DFT results

the reaction Ir(C2H4)2(Cp)* → Ir(C2H4)(Cp)* + C2H4* on Ir(211) precovered with 7.7 CO per nm², 1.82 nm² cell by harmonic transition-state theory on RPBE//rev-vdW-DF2 (remark: any barrier to entering the layer is left out; may be too fast, as any rise to the separated fragments isn't counted) => log10(reaction probability per collision from the gas) at 300 °C, site blocking by the layer ignored -24.7
reaction Rh(Me-amd)(CO)2* → Rh(CO)2* + Me-amd* on Rh(111) precovered with 11.4 Al per nm², 1.57 nm² cell, Me-amd: N,N'-dimethylacetamidinate by harmonic transition-state theory on r2SCAN+rVV10//rev-vdW-DF2 (remark: the same calculation in rev-vdW-DF2 missed its lab check on clean surfaces' barriers; the layer has a lower arrangement that the search missed; the surface itself rearranges; the search may have missed a lower arrangement of the layer; no saddle, as the path falls straight to the products; the slab's lower magnetic state isn't used; may be too fast, as any rise to the separated fragments isn't counted) => log10 of the reactive sticking probability at 300 °C 0.0
(CH3)2NNH2* → CH3N(CH2)NH2* + H* on Mo(110) already carrying 5.3 × 10¹⁴ Br adatoms/cm², surface cell area 1.12 nm² by harmonic transition-state theory on rev-vdW-DF2 (remark: this method missed its lab check on clean surfaces' barriers; any barrier to entering the layer is left out; may be too fast, as any rise to the separated fragments isn't counted) => log10(reaction probability per collision from the gas) at 300 °C, site blocking by the layer ignored -0.3
reaction Cu(hfac)(cod)* → Cu(cod)* + hfac* on Al-terminated θ-CuAl2(001) precovered with 3.8 CH3 per nm², 1.83 nm² cell, cod: 1,5-cyclooctadiene, hfac: hexafluoroacetylacetonate by harmonic transition-state theory on r2SCAN+rVV10//rev-vdW-DF2 (remark: the same calculation in rev-vdW-DF2 missed its lab check on clean surfaces' barriers; the surface itself rearranges; the search may have missed a lower arrangement of the layer; may be too fast, as any rise to the separated fragments isn't counted) => log10(reaction probability per collision from the gas) at 300 °C, site blocking by the layer ignored 0.0
reaction Ru(MeCp)2* → Ru(cyclo[C(CH2)CHCHCHCH])(MeCp)* + H* on Ru(0001) precovered with 1.3 (MeCp) per nm², surface cell area 1.59 nm² by harmonic transition-state theory on rev-vdW-DF2 (remark: this method missed its lab check on clean surfaces' barriers; any barrier to entering the layer is left out; may be too fast, as any rise to the separated fragments isn't counted) => log10(reaction probability per collision from the gas) at 300 °C, site blocking by the layer ignored -0.2
Co(CO)4(ads) → Co(CO)3(ads) + CO(ads) on the Si-terminated (111) surface of CoSi2 at a CH3 precoverage of 5.4 nm⁻², surface cell area 1.12 nm² by harmonic transition-state theory on rev-vdW-DF2 (remark: this method missed its lab check on clean surfaces' barriers; the surface itself rearranges; any barrier to entering the layer is left out; only an estimate, as no saddle converged; may be too fast, as any rise to the separated fragments isn't counted) => log10(reaction probability per collision from the gas) at 300 °C, site blocking by the layer ignored 0.0
the reaction AlH3(N(CH3)3)* → AlH3* + N(CH3)3* on Al/Ir-terminated IrAl(110) precovered with 9.8 F per nm², 1.02 nm² cell by harmonic transition-state theory on RPBE//rev-vdW-DF2 (remark: the layer has a lower arrangement that the search missed; the surface itself rearranges; counts from the reactant's rearranged layer; the search may have missed a lower arrangement of the layer; may include a further rebuilding of the surface; no saddle was found on the path; may be too fast, as any rise to the separated fragments isn't counted) => log10(reaction probability per collision from the gas) at 300 °C, site blocking by the layer ignored 0.0
splitting of surface-bound SiHCl3 into surface-bound SiCl3 and one hydrogen adatom on the Si termination of C54-TiSi2(111) precovered with C6H6 at an areal density of 1.7 nm⁻², surface cell area 1.82 nm² by harmonic transition-state theory on optB88-vdW//rev-vdW-DF2 (remark: the same calculation in rev-vdW-DF2 missed its lab check on clean surfaces' barriers; any barrier to entering the layer is left out; no saddle, as the path falls straight to the products; may be too fast, as any rise to the separated fragments isn't counted) => log10(reaction probability per collision from the gas) at 300 °C, site blocking by the layer ignored 0.0
Si2H6* → 2 SiH3* step on the Si-terminated NbSi2(10-12) surface at a precoverage of 7.8 CH3O per nm², surface cell area 1.53 nm² by harmonic transition-state theory on rev-vdW-DF2 (remark: this method missed its lab check on clean surfaces' barriers; the surface itself rearranges; the barrier may be too low, as DFT didn't follow the whole path) => log10(reaction probability per collision from the gas) at 300 °C, site blocking by the layer ignored -27.4